* tetragonal Co1 Pt2 Ti3 in P4/mmm: r²SCAN Co magnetic moment 1.44 μB
* monoclinic Br8 Cu2 In1 in C2/m: r²SCAN+rVV10 Cu magnetic moment 0.27 μB